First-principles data

transition-state theory on optB88-vdW//r²SCAN+rVV10 predicts that the reaction [C6H4N3]* + Ru(tmm)(CO)3 → [C6H4N3]Ru(tmm)(CO)2* + CO (Ru(tmm)(CO)3 = tricarbonyl(trimethylenemethane)ruthenium) at a full inhibitor layer of benzotriazole (bound by benzotriazole → C6H4N3* + ½ H2; 4.7 per nm²), less one molecule per cell, on bare Cu(111) (1.48 nm² cell, gas at 10 Pa) (remark: not checked against measurements; with estimated vibrations) has a log10 of the rate constant of the reaction from the adsorbed state in s⁻¹ (250 °C) of -9.8, a log10 of the rate constant of desorption of the gaseous product in s⁻¹ (250 °C) of 7.9 and a log10 of the reaction probability per collision (250 °C) of -21.3. transition-state theory on optB88-vdW//r²SCAN+rVV10 predicts that the reaction O-H* + CoCp(CO)2 → O-Co(CO)2* + CpH (CoCp(CO)2 = dicarbonyl(cyclopentadienyl)cobalt) at a full inhibitor layer of acetic acid (bound by AcOH + OH* → C2H3O2* + H2O; 3.4 per nm²) on amorphous SiO2 with 4.1 OH per nm² (1.45 nm² cell, gas at 10 Pa) (remark: not checked against measurements; from a constrained structure, not a true saddle; one patch of a glass that a learned potential made; the slab has a lower form; with estimated vibrations) has a log10 of the net rate per site in s⁻¹, ignoring competing reactions (150 °C) of -23.0, a log10 of the net rate per site in s⁻¹, ignoring competing reactions (250 °C) of -18.7 and a log10 of the net rate per site in s⁻¹, ignoring competing reactions (350 °C) of -15.7. transition-state theory on rev-vdW-DF2//r²SCAN+rVV10 predicts that tris(cyclopentadienyl)lanthanum adsorbed on a-HfO2 with a surface OH coverage of 6.7 per nm² (A = 1.19 nm² per cell) (remark: not checked against measurements; one patch of a glass that a learned potential made) has a Arrhenius activation energy of molecular desorption (250 °C) of 1.20 eV, a log10 of the rate constant of molecular desorption in s⁻¹ (150 °C) of 4.3, a log10 of the rate constant of molecular desorption in s⁻¹ (250 °C) of 7.0, a log10 of the rate constant of molecular desorption in s⁻¹ (350 °C) of 8.9 and a log10 of the rate constant of molecular desorption in s⁻¹ (450 °C) of 10.2. transition-state theory on optB88-vdW//r²SCAN+rVV10 gives tricarbonyl(trimethylenemethane)ruthenium adsorbed on a full inhibitor layer of (dimethylamino)trimethylsilane (bound by SiMe3(NMe2) → SiC5H14N* + H*; 2.7 per nm²), less one molecule per cell, on clean CoSi2(111) terminated by a Si-Co-Si trilayer (A = 1.10 nm², P = 10 Pa) (remark: not checked against measurements; with estimated vibrations) a log10 of the equilibrium fractional coverage by the intact molecule, ignoring reactions (250 °C) of -5.1. r²SCAN+rVV10 predicts that the reaction [C4H10O3P]* + Ru(tmm)(CO)3 → [C4H10O3P]Ru(tmm)(CO)2* + CO (Ru(tmm)(CO)3 = tricarbonyl(trimethylenemethane)ruthenium) at a full inhibitor layer of butylphosphonic acid (bound by BuPO3H2 → PC4H10O3* + H*; 2.8 per nm²) on wurtzite CoO(0001) with 5.7 bridging OH per nm² (a model of native cobalt oxide) (A = 1.40 nm² per cell) (remark: not checked against measurements; an unconfirmed saddle) has a transition-state energy (relative to the separated reactants) of 1.25 eV and an activation barrier (from the adsorbed state) of 1.87 eV. HSE06-D3(BJ)//r²SCAN+rVV10 gives the reaction O-[C3H9Si]* + MoCl5 → O-MoCl4* + [C3H9Si]Cl at a full inhibitor layer of (dimethylamino)trimethylsilane (bound by SiMe3(NMe2) + H* → SiC3H9* + C2H7N; 3.4 per nm²), less one molecule per cell, on Si(100)-(2×1), with one OH and one H on each dimer, and every OH on the same side of the row (1.18 nm² cell) (remark: not checked against measurements) a reaction energy (from the separated reactants to the adsorbed products) of -0.83 eV and a reaction energy (from the separated reactants to the separated products) of -0.76 eV. transition-state theory on r²SCAN+rVV10 predicts that the reaction [C6H6N]* + Ru(PhEt)(Et-chd) → [C6H6N]Ru(PhEt)* + Et-chd (Ru(PhEt)(Et-chd) = (1-ethyl-1,4-cyclohexadiene)(ethylbenzene)ruthenium) at a full inhibitor layer of aniline (bound by aniline → C6H6N* + ½ H2; 4.5 per nm²), less one molecule per cell, on pristine TiN(100) (A = 1.78 nm², P = 10 Pa) (remark: not checked against measurements; with estimated vibrations) has a log10 of the prefactor of desorption of the gaseous product in s⁻¹ (250 °C) of 18.7 and a log10 of the rate constant of desorption of the gaseous product in s⁻¹ (250 °C) of 12.7. optB88-vdW//r²SCAN+rVV10 gives the reaction Ru(tmm)(CO)3 → Ru(tmm)(CO)2* + CO* (Ru(tmm)(CO)3 = tricarbonyl(trimethylenemethane)ruthenium) at a full inhibitor layer of butanal (bound by butanal → C4H7O* + ½ H2; 4.0 per nm²), less one molecule per cell, on clean W(110) surface (A = 1.48 nm² per cell) (remark: not checked against measurements; the inhibitors move aside, over an unknown barrier; the top may be a constrained point on the way into the layer; the top may be too high) a transition-state energy (relative to the separated reactants) of 0.55 eV. optB88-vdW//r²SCAN+rVV10 predicts that the reaction Si-H* + SiH3Cl → Si-Cl* + SiH4 on Si0.5Ge0.5(100)-(2×1), with one H on each dimer atom (1.22 nm² cell) (remark: r2SCAN+rVV10 missed its lab check on barriers; one random arrangement of the alloy) has an activation barrier (from the adsorbed state) of 1.59 eV and a transition-state energy (relative to the separated reactants) of 1.24 eV. transition-state theory on rev-vdW-DF2//r²SCAN+rVV10 predicts that the reaction [C4H11O3P]* + Ru(tmm)(CO)3 → [C4H11O3P]Ru(tmm)(CO)2* + CO (Ru(tmm)(CO)3 = tricarbonyl(trimethylenemethane)ruthenium) at a full inhibitor layer of butylphosphonic acid (bound by BuPO3H2 + OH* → PC4H10O3* + H2O; 3.8 per nm²) on disordered RuO2 layer on Ru(0001), with 3.8 OH per nm² (a model of ruthenium's native oxide) (1.57 nm² cell, gas at 10 Pa) (remark: not checked against measurements; its electronic state is in doubt; one patch of a glass that a learned potential made; with estimated vibrations) has a Arrhenius activation energy of the reaction from the adsorbed state (250 °C) of 2.04 eV, a log10 of the rate constant of the reaction from the adsorbed state in s⁻¹ (250 °C) of -6.9, a log10 of the reverse rate constant in s⁻¹ (250 °C) of 6.2, a Arrhenius activation energy of desorption of the gaseous product (250 °C) of 0.40 eV, a log10 of the rate constant of desorption of the gaseous product in s⁻¹ (250 °C) of 10.5 and a log10 of the reaction probability per collision (250 °C) of -19.9. r²SCAN+rVV10 predicts that the reaction MoOF3* + H2 → MoHF3(OH)* on amorphous Al2O3 at 7.2 OH per nm² with surface O-MoOF3* formed via O-H* + MoOF4 → O-MoOF3* + HF (A = 1.11 nm² per cell) (remark: one patch of a glass that a learned potential made; the slab has a lower form) has a Bader charge of the reacting Mo atom at the transition state of 2.85 e and a Bader charge of the reacting O atom at the transition state of -0.92 e. transition-state theory on r²SCAN+rVV10 gives RuO4 adsorbed on pristine TiC(100) (A = 1.21 nm², P = 10 Pa) (remark: not checked against measurements; a structure isn't fully relaxed) a log10 of the equilibrium fractional coverage by the intact molecule, ignoring reactions (250 °C) of 0.0. HSE06-D3(BJ)//r²SCAN+rVV10 predicts that H2 adsorbed on Cu2O(100) with 5.6 bridging OH per nm² (a model of copper's native oxide), carrying the product of O-H* + RuCpEt(CO)2 → O-RuEt(CO)2* + CpH (A = 1.43 nm² per cell) (remark: not checked against measurements; the precursor's own reaction is doubtful) has a molecular adsorption energy (negative if bound) of -0.07 eV. r²SCAN+rVV10 gives bis(ethylcyclopentadienyl)ruthenium adsorbed on a full inhibitor layer of (dimethylamino)trimethylsilane (bound by SiMe3(NMe2) → SiC5H14N* + ½ H2; 2.0 per nm²) on bare Rh(111) (0.99 nm² cell) (remark: not checked against measurements; crowded by its periodic images; r2SCAN+rVV10's magnetism here may be an artefact) a molecular adsorption energy (negative if bound) of -1.10 eV. transition-state theory on r²SCAN+rVV10 predicts that the reaction O-H* + Hf(NMe2)4 → O-Hf(NMe2)3* + HNMe2 (Hf(NMe2)4 = tetrakis(dimethylamido)hafnium) at a full inhibitor layer of aniline (bound by aniline + OH* → C6H6N* + H2O; 4.9 per nm²), less one molecule per cell, on hydroxylated wurtzite ZnO(0001), with 5.6 bridging OH per nm² (1.44 nm² cell, gas at 10 Pa) (remark: not checked against measurements; from a constrained structure, not a true saddle; its electronic state is in doubt; the final products' energy is unknown; the polar slab has an unscreened field; with estimated vibrations) has a log10 of the net rate per site in s⁻¹, ignoring competing reactions (150 °C) of -44.5, a log10 of the net rate per site in s⁻¹, ignoring competing reactions (250 °C) of -37.4 and a log10 of the net rate per site in s⁻¹, ignoring competing reactions (350 °C) of -32.6. HSE06-D3(BJ)//r²SCAN+rVV10 gives the reaction B2H6 → B2H5* + H* (with further changes of bonds) on H-terminated Ge(100)-(2×1), one H per surface dimer atom (A = 1.28 nm² per cell) (remark: not checked against measurements; other bonds change too) a reaction energy (from the separated reactants to the adsorbed products) of 1.61 eV. transition-state theory on optB88-vdW//r²SCAN+rVV10 predicts that tris(acetylacetonato)iridium adsorbed on bare Ru(0001) (1.57 nm² cell) (remark: not checked against measurements; crowded by its periodic images; the adsorbed molecule has a nearly broken bond) has a Arrhenius activation energy of molecular desorption (250 °C) of 3.50 eV, a log10 of the rate constant of molecular desorption in s⁻¹ (150 °C) of -18.9, a log10 of the rate constant of molecular desorption in s⁻¹ (250 °C) of -10.9, a log10 of the rate constant of molecular desorption in s⁻¹ (350 °C) of -5.5 and a log10 of the rate constant of molecular desorption in s⁻¹ (450 °C) of -1.6. transition-state theory on r²SCAN+rVV10 predicts that trichloro(cyclopentadienyl)hafnium adsorbed on clean Co(0001) surface (A = 0.84 nm², P = 10 Pa) has a log10 of the equilibrium fractional coverage by the intact molecule, ignoring reactions (250 °C) of 0.0. HSE06-D3(BJ)//r²SCAN+rVV10 predicts that the reaction Ru(acac)(CO)2* + H2 → RuH(CO)2* + Hacac on amorphous Si3N4 with 4.3 NH2 and 4.3 NH per nm², carrying the product of N-H* + Ru(acac)2(CO)2 → N-Ru(acac)(CO)2* + Hacac (A = 2.33 nm² per cell) (remark: not checked against measurements; its edge-sharing tetrahedra may be unusually reactive; one patch of a glass that a learned potential made; the precursor's own reaction is doubtful; the slab has a lower form) has an activation barrier (from the adsorbed state) of 1.02 eV, a transition-state energy (relative to the separated reactants) of 0.58 eV, a reaction energy (from the separated reactants to the adsorbed products) of -0.21 eV, a reaction energy (from the separated reactants to the separated products) of 0.01 eV and a desorption energy of the gaseous product of 0.22 eV. transition-state theory on optB88-vdW//r²SCAN+rVV10 predicts that MoO2Cl2 adsorbed on a full inhibitor layer of trimethoxy(propyl)silane (bound by Si(nPr)(OMe)3 + H* → SiC5H13O2* + CH4O; 2.0 per nm²), less one molecule per cell, on model native oxide of W: a-WO3, 4.1 OH nm⁻² (A = 1.46 nm², P = 10 Pa) (remark: not checked against measurements; one patch of a glass that a learned potential made; with estimated vibrations) has a log10 of the equilibrium fractional coverage by the intact molecule, ignoring reactions (400 °C) of -7.1. transition-state theory on r²SCAN+rVV10 predicts that the reaction Hf(NMe2)4 → C8H23HfN4* + H* (by C-H scission; Hf(NMe2)4 = tetrakis(dimethylamido)hafnium) at a full inhibitor layer of bis(dimethylamino)dimethylsilane (bound by SiMe2(NMe2)2 → SiC4H12N* + C2H6N*; 1.3 per nm²) on bare C54 TiSi2(001) surface (A = 1.57 nm², P = 10 Pa) (remark: not checked against measurements; a product has no bond to the surface, and might desorb; the slab has a lower form; with estimated vibrations) has a log10 of the reverse rate constant in s⁻¹ (250 °C) of 12.0. transition-state theory on optB88-vdW//r²SCAN+rVV10 (no better than guessing on published processes) gives the initial uptake of tricarbonyl(2,3-dimethylbutadiene)ruthenium with no inhibitor on Si(100)-(2×1), with one OH and one H on each dimer, and every OH on the same side of the row versus methylated amorphous SiO2 (a model of SiOCH), with 2.8 Si-CH3 and 1.4 OH per nm² (precursor supplied at 10 Pa) (remark: r2SCAN+rVV10 missed its lab check on sticking probabilities; first steps on ideal surfaces, not a film's selectivity; one patch of a glass that a learned potential made; the limits are for a further step that takes 1 s or no time; the slab may have a lower form; this approach missed its lab check on selectivity; uptake on SiOCH may be too low) a lower limit of log10 of the uptake rate on hydroxylated Si over that on SiOCH (150 °C) of -3.1, a lower limit of log10 of the uptake rate on hydroxylated Si over that on SiOCH (250 °C) of -4.0, a lower limit of log10 of the uptake rate on hydroxylated Si over that on SiOCH (350 °C) of -3.1, a upper limit of log10 of the uptake rate on hydroxylated Si over that on SiOCH (150 °C) of -1.7, a upper limit of log10 of the uptake rate on hydroxylated Si over that on SiOCH (250 °C) of 0.6 and a upper limit of log10 of the uptake rate on hydroxylated Si over that on SiOCH (350 °C) of 1.6. rev-vdW-DF2//r²SCAN+rVV10 predicts that tetrakis(dimethylamido)hafnium adsorbed on a full inhibitor layer of bis(dimethylamino)dimethylsilane (bound by SiMe2(NMe2)2 → SiC4H12N* + C2H6N*; 1.3 per nm²), less one molecule per cell, on bare cubic TaN(100), distorted (1.54 nm² cell) (remark: not checked against measurements; its electronic state is in doubt; the ideal slab's distortion is peculiar to this cell) has a molecular adsorption energy (negative if bound) of -3.02 eV.